Calculated properties

Compound; Case; Method; Remark; Result
wet-etch step in which aqueous OH⁻ breaks the Ge-O bond of the SiGe oxide model Ge(OH)3-OSiH3; explicit solvation by 4 further H2O, 1 mol dm⁻³ etchant, by an associative mechanism; ωB97M-V/SMD//B3LYP-D4; this method missed its lab check; "largest free energy barrier at 25 °C measured from the reactants or any preceding minimum 28.7 kJ mol⁻¹; log10 of the reaction rate per bond in 1/s from the Eyring equation at 25 °C with 1 M etchant 7.8"
the aqueous cleavage of the Si-Sb bond of Si(OH)3-SbH2 (a cluster model of antimony-doped silicon) by water; 3 further explicit waters, in pure water, associative path; ωB97M-V/SMD//B3LYP-D4; this method missed its lab check; "largest free energy barrier at 25 °C measured from the reactants or any preceding minimum 60.5 kJ mol⁻¹; base-10 logarithm of the per-bond Eyring rate (s⁻¹) in neat water at 25 °C 2.2"
the aqueous cleavage of the Sn-O bond of Sn(CH3)(OH)2-OSn(OH)2CH3 (a cluster model of a tin-oxo resist) by HBr; 3 further explicit waters, etchant at 1 mol/L, its parts already together, a path on which the metal first binds the new group; PBE0-D3(BJ)/SMD//B3LYP-D4; "this method missed its lab check; the metal has fewer neighbors than in many solids, so may react far more easily than its film; the metal may hold too few waters; ωB97M-V's barriers on metals are below measured ones; forms with a further bridge, which can be much lower, were left out"; "largest free energy barrier at 25 °C measured from the reactants or any preceding minimum 25.8 kJ mol⁻¹; log10 of the Eyring rate constant per bond (s⁻¹) at 25 °C and 1 M preassociated etchant 8.3"
H3O⁺-mediated Cd–Te bond hydrolysis in Cd(OH)(H2O)2–TeH (CdTe cluster model) in aqueous solution; 3 additional explicit water molecules, 1 M etchant, hydrolysis; LC-ωPBE-D3(BJ)/SMD//B3LYP-D4; "this method missed its lab check; the metal has fewer neighbors than in many solids, so may react far more easily than its film; the metal may hold too few waters; ωB97M-V's barriers on metals are below measured ones"; "largest free energy barrier at 25 °C measured from the reactants or any preceding minimum 49.3 kJ mol⁻¹; log10 of the reaction rate per bond in 1/s from the Eyring equation at 25 °C with 1 M etchant 4.2"
Si–C bond-breaking reaction of SiF3-CH2Si(OH)3 (a cluster modeling SiC or SiCO) with HF2⁻ in water; explicit solvation by 3 further H2O, 1 mol dm⁻³ etchant, by an associative mechanism; ωB97M-V/C-PCM//B3LYP-D4; this method missed its lab check; "largest free energy barrier at 25 °C measured from the reactants or any preceding minimum 109.5 kJ mol⁻¹; log10 of the reaction rate per bond in 1/s from the Eyring equation at 25 °C with 1 M etchant -6.4"
Ge–Si bond cleavage in GeH(SiH3)2-SiH3 (SiGe cluster model) by OH⁻ and N(CH3)4⁺ in aqueous solution; with 3 extra waters treated explicitly, 1 mol L⁻¹ preassembled etchant, via an associative path other than the lowest path identified; ωB97M-V/C-PCM//B3LYP-D4; "this method missed its lab check; the vibrations don't confirm a saddle; ωB97M-V's barriers for Ge and SiGe are far above those from measured etch rates"; largest free energy barrier at 25 °C measured from the reactants or any preceding minimum 120.8 kJ mol⁻¹
cleavage of the Ge–Ge bond in Ge(GeH3)(OH)2-GeH3 (Ge cluster model) by HF in aqueous solution; 4 additional explicit water molecules, 1 M etchant, associative pathway, not the lowest path found; r2SCAN-D4/SMD//B3LYP-D4; "this method missed its lab check; the vibrations don't confirm a saddle; ωB97M-V's barriers for Ge and SiGe are far above those from measured etch rates"; largest free energy barrier at 25 °C measured from the reactants or any preceding minimum 127.0 kJ mol⁻¹
reaction in which peracetic acid oxidizes the Si–Ge bond of the SiGe model cluster SiF3–Ge(SiH3)3 in water; 3 additional explicit water molecules, 1 M etchant, stepwise oxidation, alternative to the lowest pathway found; LC-ωPBE-D3(BJ)/SMD//B3LYP-D4; "this method missed its lab check; ωB97M-V's barriers for Ge and SiGe are far above those from measured etch rates"; largest free energy barrier at 25 °C measured from the reactants or any preceding minimum 64.9 kJ mol⁻¹
the aqueous cleavage of the Si-Si bond of SiH(SiH3)2-SiH3 (a cluster model of silicon) by F⁻; 2 further explicit waters, etchant at 1 mol/L, an alternative to the lowest path found, direct path with no adduct; DLPNO-CCSD(T)/CBS//B3LYP-D4 plus ωB97M-V/SMD solvation; "this method missed its lab check; rough, as a constrained structure stands in for a saddle"; largest free energy barrier at 25 °C measured from the reactants or any preceding minimum 107.7 kJ mol⁻¹
solution-phase oxidation by ClO⁻ of the Si–Ge linkage in SiH(GeH3)2–GeH3 (a cluster mimicking SiGe, with water as solvent); extra explicit H2O: 3, etchant: 1 mol/L, reaction type: multistep oxidation; ωB97M-V/C-PCM//B3LYP-D4; "this method missed its lab check; only the oxidant's O transfer was searched, and its Cl transfer may be much faster; ωB97M-V's barriers for Ge and SiGe are far above those from measured etch rates"; "largest free energy barrier at 25 °C measured from the reactants or any preceding minimum 58.8 kJ mol⁻¹; log10 of the reaction rate per bond in 1/s from the Eyring equation at 25 °C with 1 M etchant 2.5"
reaction of HBr with In(OH)2(H2O)–SbH2 (model compound for InSb) that cleaves the In–Sb linkage in aqueous solution; pathway via initial coordination of the entering group to the metal, an alternative to the lowest one located, 3 additional explicit waters, preassembled etchant at 1 mol/L; PBE0-D3(BJ)/SMD//B3LYP-D4; "this method missed its lab check; the metal has fewer neighbors than in many solids, so may react far more easily than its film; the metal may hold too few waters; ωB97M-V's barriers on metals are below measured ones"; largest free energy barrier at 25 °C measured from the reactants or any preceding minimum 137.5 kJ mol⁻¹
Si–Ge bond cleavage in SiH(OH)2-GeH3 (SiGe cluster model) by OH⁻ and N(CH3)4⁺ in aqueous solution; 3 additional explicit water molecules, 1 M preassociated etchant, associative pathway; r2SCAN-D4/SMD//B3LYP-D4; "this method missed its lab check; ωB97M-V's barriers for Ge and SiGe are far above those from measured etch rates"; "largest free energy barrier at 25 °C measured from the reactants or any preceding minimum 46.7 kJ mol⁻¹; log10 of the Eyring rate constant per bond (s⁻¹) at 25 °C and 1 M preassociated etchant 4.6"
splitting of Si(CH3)(OH)2–CH3 (a cluster mimicking low-k organosilica) at the Si–C bond by HF2⁻ under aqueous conditions; explicit solvation by 3 further H2O, 1 mol dm⁻³ etchant, by an associative mechanism; DLPNO-CCSD(T)/CBS//B3LYP-D4 plus ωB97M-V/SMD solvation; this method missed its lab check; "largest free energy barrier at 25 °C measured from the reactants or any preceding minimum 156.1 kJ mol⁻¹; log10 of the reaction rate per bond in 1/s from the Eyring equation at 25 °C with 1 M etchant -14.5"
reaction of H3PO4 with Al(OH)2(H2O)–PH2 (model compound for AlP) that cleaves the Al–P linkage in aqueous solution; 3 additional explicit waters, etchant concentration 1 mol/L, via initial coordination of the entering group to the metal; PBE0-D3(BJ)/SMD//B3LYP-D4; "this method missed its lab check; the metal has fewer neighbors than in many solids, so may react far more easily than its film; the metal may hold too few waters; ωB97M-V's barriers on metals are below measured ones"; "largest free energy barrier at 25 °C measured from the reactants or any preceding minimum 27.9 kJ mol⁻¹; log10 of the reaction rate per bond in 1/s from the Eyring equation at 25 °C with 1 M etchant 7.9"
the aqueous cleavage of the Si-O bond of Si(OH)2F-OSiH3 (a cluster model of SiO2) by HF2⁻; no further explicit waters, etchant at 1 mol/L, associative path; r2SCAN-D4/SMD//B3LYP-D4; "this method missed its lab check; with so few waters the barrier may be far off"; "largest free energy barrier at 25 °C measured from the reactants or any preceding minimum 34.7 kJ mol⁻¹; log10 of the reaction rate per bond in 1/s from the Eyring equation at 25 °C with 1 M etchant 6.7"
reaction of the OH⁻ anion with SiF3–NHBH2 (model compound for SiBN) that cleaves the Si–N linkage in water; explicit solvation by 3 further H2O, 1 mol dm⁻³ etchant, by an associative mechanism; ωB97M-V/C-PCM//B3LYP-D4; "this method missed its lab check; ωB97M-V's Si-N barriers are far below those from measured etch rates"; "largest free energy barrier at 25 °C measured from the reactants or any preceding minimum 98.4 kJ mol⁻¹; log10 of the reaction rate per bond in 1/s from the Eyring equation at 25 °C with 1 M etchant -4.4"